Computed values

r2SCAN+D3(BJ)-ATM gives KLuO2 [P6_3/mmc] (remark: doubtful) an electron effective mass of 0.42 electron masses.